DFT results

## S substituting for Ir at the Σ5 (310)[001] symmetric tilt grain boundary in CsCl-type IrAl, substituting for Ir 1.3 Å from the boundary plane, one solute atom per 0.85 nm²
DFT (r2SCAN) results
remark: not checked against measurements; the solute relaxes over 1 Å off that site
segregation energy from a substitutional site in bulk IrAl (negative if bound): -1.98 eV